G0W0@ωB97X-D3(BJ)//ωB97X-D3(BJ) gives gaseous [CuI]2 (name: copper monoiodide dimer) (remark: not checked against measurements) an ionization energy of occupied level 1, counted from the highest, degenerate levels grouped of 8.8 eV, an ionization energy of occupied level 2, counted from the highest, degenerate levels grouped of 8.9 eV, an ionization energy of occupied level 3, counted from the highest, degenerate levels grouped of 9.0 eV, an ionization energy of occupied level 4, counted from the highest, degenerate levels grouped of 9.7 eV, an ionization energy of occupied level 5, counted from the highest, degenerate levels grouped of 10.1 eV and an ionization energy of occupied level 6, counted from the highest, degenerate levels grouped of 10.2 eV. G0W0@ωB97X-D3(BJ)//ωB97X-D3(BJ) predicts that gaseous SiCl3(NH3) (name: amminetrichlorosilicon) (remark: not checked against measurements) has an ionization energy of occupied level 1, counted from the highest, degenerate levels grouped of 8.1 eV, an ionization energy of occupied level 2, counted from the highest, degenerate levels grouped of 11.2 eV, an ionization energy of occupied level 3, counted from the highest, degenerate levels grouped of 11.4 eV, an ionization energy of occupied level 4, counted from the highest, degenerate levels grouped of 11.7 eV, an ionization energy of occupied level 5, counted from the highest, degenerate levels grouped of 11.7 eV and an ionization energy of occupied level 6, counted from the highest, degenerate levels grouped of 12.0 eV. G0W0@ωB97X-D3(BJ)//ωB97X-D3(BJ) predicts that gaseous GeBrI (name: bromoiodogermylene) has an ionization energy of occupied level 1, counted from the highest, degenerate levels grouped of 9.5 eV, an ionization energy of occupied level 2, counted from the highest, degenerate levels grouped of 9.8 eV, an ionization energy of occupied level 3, counted from the highest, degenerate levels grouped of 10.1 eV, an ionization energy of occupied level 4, counted from the highest, degenerate levels grouped of 11.3 eV, an ionization energy of occupied level 5, counted from the highest, degenerate levels grouped of 11.5 eV and an ionization energy of occupied level 6, counted from the highest, degenerate levels grouped of 12.1 eV. G0W0@ωB97X-D3(BJ)//ωB97X-D3(BJ) predicts that gaseous SbI2 (name: antimony diiodide) (remark: not checked against measurements) has an ionization energy of occupied level 1, counted from the highest, degenerate levels grouped of 8.0 eV, an ionization energy of occupied level 2, counted from the highest, degenerate levels grouped of 9.6 eV, an ionization energy of occupied level 3, counted from the highest, degenerate levels grouped of 9.8 eV, an ionization energy of occupied level 4, counted from the highest, degenerate levels grouped of 10.1 eV, an ionization energy of occupied level 5, counted from the highest, degenerate levels grouped of 10.4 eV and an ionization energy of occupied level 6, counted from the highest, degenerate levels grouped of 11.2 eV. G0W0@ωB97X-D3(BJ)//ωB97X-D3(BJ) predicts that gaseous SeO2(OH) (name: hydroxodioxoselenium) (remark: not checked against measurements) has an ionization energy of occupied level 1, counted from the highest, degenerate levels grouped of 11.4 eV, an ionization energy of occupied level 2, counted from the highest, degenerate levels grouped of 11.8 eV, an ionization energy of occupied level 3, counted from the highest, degenerate levels grouped of 12.2 eV, an ionization energy of occupied level 4, counted from the highest, degenerate levels grouped of 12.4 eV, an ionization energy of occupied level 5, counted from the highest, degenerate levels grouped of 12.9 eV and an ionization energy of occupied level 6, counted from the highest, degenerate levels grouped of 13.2 eV. G0W0@ωB97X-D3(BJ)//ωB97X-D3(BJ) gives gaseous Mo(NtBu)2Br2 (name: dibromobis(tert-butylimido)molybdenum) (remark: not checked against measurements) an ionization energy of occupied level 1, counted from the highest, degenerate levels grouped of 9.1 eV, an ionization energy of occupied level 2, counted from the highest, degenerate levels grouped of 9.4 eV, an ionization energy of occupied level 3, counted from the highest, degenerate levels grouped of 9.6 eV, an ionization energy of occupied level 4, counted from the highest, degenerate levels grouped of 10.4 eV, an ionization energy of occupied level 5, counted from the highest, degenerate levels grouped of 10.7 eV and an ionization energy of occupied level 6, counted from the highest, degenerate levels grouped of 11.4 eV. G0W0@ωB97X-D3(BJ)//ωB97X-D3(BJ) predicts that gaseous IrMe(CO)3 (name: tricarbonyl(methyl)iridium) (remark: not checked against measurements) has an ionization energy of occupied level 1, counted from the highest, degenerate levels grouped of 8.4 eV, an ionization energy of occupied level 2, counted from the highest, degenerate levels grouped of 9.0 eV, an ionization energy of occupied level 3, counted from the highest, degenerate levels grouped of 9.7 eV, an ionization energy of occupied level 4, counted from the highest, degenerate levels grouped of 10.1 eV, an ionization energy of occupied level 5, counted from the highest, degenerate levels grouped of 10.4 eV and an ionization energy of occupied level 6, counted from the highest, degenerate levels grouped of 13.4 eV. G0W0@ωB97X-D3(BJ)//ωB97X-D3(BJ) gives gaseous Rh(CO)(PH3) (name: carbonyl(phosphine)rhodium) (remark: not checked against measurements) an ionization energy of occupied level 1, counted from the highest, degenerate levels grouped of 7.0 eV, an ionization energy of occupied level 2, counted from the highest, degenerate levels grouped of 7.6 eV, an ionization energy of occupied level 3, counted from the highest, degenerate levels grouped of 8.2 eV, an ionization energy of occupied level 4, counted from the highest, degenerate levels grouped of 8.4 eV, an ionization energy of occupied level 5, counted from the highest, degenerate levels grouped of 8.7 eV and an ionization energy of occupied level 6, counted from the highest, degenerate levels grouped of 9.0 eV. G0W0@ωB97X-D3(BJ)//ωB97X-D3(BJ) gives gaseous Mn(CO)5 (name: pentacarbonylmanganese) (remark: not checked against measurements) an ionization energy of occupied level 1, counted from the highest, degenerate levels grouped of 7.5 eV, an ionization energy of occupied level 2, counted from the highest, degenerate levels grouped of 8.4 eV, an ionization energy of occupied level 3, counted from the highest, degenerate levels grouped of 8.8 eV, an ionization energy of occupied level 4, counted from the highest, degenerate levels grouped of 9.2 eV, an ionization energy of occupied level 5, counted from the highest, degenerate levels grouped of 14.5 eV and an ionization energy of occupied level 6, counted from the highest, degenerate levels grouped of 14.5 eV. G0W0@ωB97X-D3(BJ)//ωB97X-D3(BJ) gives gaseous NbCl5(CO) (name: carbonylpentachloroniobium) (remark: not checked against measurements) an ionization energy of occupied level 1, counted from the highest, degenerate levels grouped of 10.9 eV, an ionization energy of occupied level 2, counted from the highest, degenerate levels grouped of 11.6 eV, an ionization energy of occupied level 3, counted from the highest, degenerate levels grouped of 11.8 eV, an ionization energy of occupied level 4, counted from the highest, degenerate levels grouped of 13.0 eV, an ionization energy of occupied level 5, counted from the highest, degenerate levels grouped of 13.7 eV and an ionization energy of occupied level 6, counted from the highest, degenerate levels grouped of 13.8 eV. G0W0@ωB97X-D3(BJ)//ωB97X-D3(BJ) predicts that gaseous Co(CO)(NO)(py) (name: carbonyl(nitrosyl)(pyridine)cobalt) (remark: not checked against measurements; spin-contaminated) has an ionization energy of occupied level 1, counted from the highest, degenerate levels grouped of 7.0 eV, an ionization energy of occupied level 2, counted from the highest, degenerate levels grouped of 7.2 eV, an ionization energy of occupied level 3, counted from the highest, degenerate levels grouped of 7.3 eV, an ionization energy of occupied level 4, counted from the highest, degenerate levels grouped of 7.3 eV, an ionization energy of occupied level 5, counted from the highest, degenerate levels grouped of 7.6 eV and an ionization energy of occupied level 6, counted from the highest, degenerate levels grouped of 8.1 eV.